| Formula | Space group | Case | Theory | Remark | Result |
|---|---|---|---|---|---|
| a-InGaZnO<sub>4</sub> at a low density of 5.53 g/cm³ | - | Zn atom (with a share of the trapped electrons; neighbours O at 1.97, 1.98 and 2.10 Å; nearest metal Ga at 2.34 Å; 3.58 Å from the defect) at interstitial H (charge -1; as a hydroxyl; nearest metals In at 2.5 Å, Ga at 2.6 Å, In at 2.8 Å, In at 2.8 Å and Zn at 2.9 Å) | r²SCAN | not checked against measurements; a learned potential made the glass; it may ionize in a larger cell; metals trap two of the electrons, and in HSE06 such forms are almost never as stable as charge +1; without the cell's charged background, about 0.2 eV higher per unit of positive charge; with the core hole its sign may differ | initial-state Zn 1s binding-energy shift (relative to its element's mean in the defect-free film) 0.45 eV; initial-state Zn 1s binding-energy shift (relative to the same atom without the defect) 0.31 eV |
| bare Cu(111) | - | ordered monolayer of the phosphonic acid C6H6F9O3P (R-PO(OH)2 → RPO3H* + ½ H2, R = 1H,1H,2H,2H-perfluorohexyl), 3.04 molecules per nm², 1 per cell | rev-vdW-DF2 | this kind of calculation missed its lab check | monolayer thickness (from the uncoated surface's top atom to the molecules', not counting H) 9.6 Å |
| SiO<sub>2</sub>(101) (α-cristobalite, 4.9 single silanols/nm²) | - | band of the C-C stretch of CH bonded to two C and Hf (mixed with the bend of CH bonded to two C and Hf; the 2nd highest in wavenumber of 3 such; 6 modes per cell) at the reacting site after the step O-H* + Hf(MeCp)2Me(OMe) → O-Hf(MeCp)2(OMe)* + CH4, 1.6 nm² cell | r2SCAN+rVV10 | such values missed their lab check in r2SCAN+rVV10; the product may have lower forms | harmonic wavenumber (intensity-weighted mean) 1413 cm-1; harmonic wavenumber with D in place of H 1362 cm-1 |
| Hf<sub>0.5</sub>Zr<sub>0.5</sub>O<sub>2</sub> (polar orthorhombic Pca2₁) doped with Mg on 3.12% of the cation sublattice and charge-balanced by vacancies on 1.56% of O sites | - | stress-free, one quasi-random Zr16Hf15MgO63 cell, single domain, axis 1 the long one and 3 along the polarization as counted from fluorite | r²SCAN | not checked against measurements | piezoelectric constant e33 -1.21 C/m²; piezoelectric constant e31 -1.72 C/m²; piezoelectric constant e32 -1.61 C/m²; piezoelectric constant e15 -0.28 C/m²; piezoelectric constant e24 0.66 C/m² |
| Mo(CH<sub>3</sub>)Cl<sub>4</sub> adsorbed on the Mo (321) facet | - | - | rev-vdW-DF2 | some starts fell apart, so it may be short-lived | shortest bond from adsorbate Mo to surface Mo 2.56 Å; shortest bond from adsorbate Cl to surface Mo 2.40 Å; Mo-C bond length within the adsorbate 2.20 Å; C-H bond length within the adsorbate 1.10 Å; longest Mo-Cl bond length within the adsorbate 2.66 Å |
| Σ27 (115)[1-10] symmetric tilt grain boundary in fluorite CoSi2 | - | - | RPBE | not checked against measurements; may include another fault beside the boundary; a lower structure may exist | grain boundary energy 0.837 J/m² |
| orthorhombic SrAuIn | Pnma, orthorhombic | r2SCAN structure, axes b < a < c | LAK | - | ballistic conductance per area (across the (001) plane) 0.279 ×10¹⁵ S/m²; ballistic conductance per area (across the (100) plane) 0.219 ×10¹⁵ S/m²; ballistic conductance per area (across the (010) plane) 0.294 ×10¹⁵ S/m²; ballistic conductance per area (across the (110) plane) 0.280 ×10¹⁵ S/m²; ballistic conductance per area (across the (101) plane) 0.257 ×10¹⁵ S/m²; ballistic conductance per area (across the (011) plane) 0.301 ×10¹⁵ S/m² |
| a C vacancy near the interface of SiO2 on 4H-SiC(11-20) | - | 3.8 Å into the 4H-SiC from interface 2, at a site bonded to 4 Si | r²SCAN | one site in one model; shallow levels aren't counted; includes a wider rearrangement of the stack; the carrier is trapped on other atoms nearby | stable charge with the Fermi level at the VBM of 4H-SiC 2 e; stable charge with the Fermi level at the CBM of 4H-SiC -2 e |
| amorphous Ga-Zn oxide (Ga:Zn = 1:2) | - | Zn atom (neighbours O at 1.88, 1.94, 1.97 and 2.01 Å; nearest metal Ga at 2.98 Å; 5.96 Å from the defect) at an O vacancy holding one H (charge 0; as H on metal; the missing O was bonded to 4 Zn; nearest metals Zn at 1.7 Å, Zn at 2.0 Å, Zn at 2.3 Å, Zn at 2.7 Å and Zn at 3.2 Å) | LAK on r2SCAN geometries | not checked against measurements; a learned potential made the glass; it may ionize in a larger cell; the isotropic part lacks core polarization; this form is never the stable one in HSE06 | isotropic ⁶⁷Zn hyperfine coupling 14.6 MHz; principal ⁶⁷Zn hyperfine value (smallest in size) 13.2 MHz; principal ⁶⁷Zn hyperfine value (middle in size) 13.8 MHz; principal ⁶⁷Zn hyperfine value (largest in size) 16.8 MHz |
| PClBr<sub>2</sub>⁺ → Cl⁺ + PBr<sub>2</sub> in the gas phase | - | - | ωB97M-V//ωB97X-D3(BJ) | not checked against measurements | dissociation energy at 0 K 6.75 eV |
| the aqueous conversion of [Ti(SO4)2(H2O)4] (pentagonal bipyramidal, singlet, ligand bound by 3 sulfuryl O) to [Ti(HSO4)2(OH)2(H2O)2] (octahedral, singlet, ligand bound by 2 sulfuryl O, protonated at sulfuryl O ×2) | - | balanced by liquid water; ligand, in any protonation state: sulfate | LC-ωPBE-D3(BJ)/SMD//B3LYP-D4 with no outer waters | not checked against measurements | standard Gibbs energy change at 25 °C -6.7 kJ/mol |
| atomic Br adsorbed on bare Si(100), with buckled dimers (p(2×2)) | - | coverage 0.85 per nm² | r2SCAN+rVV10 | - | net Bader charge on the adsorbate -0.70 e; vacuum level shift on adsorption 0.09 eV; magnitude of the adsorbate's Hirshfeld spin moment 0.00 μB |
| the aqueous equilibrium [MoO3(OH)]⁻ + C9H7NO ⇌ [MoO3(C9H6NO)(H2O)]⁻ | - | ligand, in any protonation state: 8-hydroxyquinolinate | ωB97M-V/C-PCM//B3LYP-D4 with no outer waters | not checked against measurements, and ωB97M-V/SMD's mean absolute error on binding constants is 8.1 log units | log10 of the equilibrium constant at 25 °C -1.0 |
| perfect crystal of fcc Ir | - | pulled normal to (111) at 0 K with the lateral lattice held and no shear, in its smallest cell, which allows no slip | r²SCAN | - | mean lateral stress (at the highest normal stress, tension positive) 19.4 GPa |
| amorphous In-Ga-O with In:Ga = 1:5 | - | O atom (bonded to 1 In and 3 Ga at 1.88 to 2.13 Å), defect-free, quenched sample 1 | r2SCAN with semicore states | such values missed their lab check; a learned potential made the glass | quadrupole coupling C_Q of ¹⁷O -1.40 MHz |
| the reactant complex of the gas-phase reaction HfCl4 + Si(OCH3)(OSiH3)3 → Hf(OSi(OSiH3)3)Cl3 + CH3Cl | - | singlet; second reactant: a molecular model of a methoxy group; surface modeled: silica | ωB97M-V//ωB97X-D3(BJ) | not checked against measurements | enthalpy at 298 K relative to the separated reactants -104.0 kJ/mol |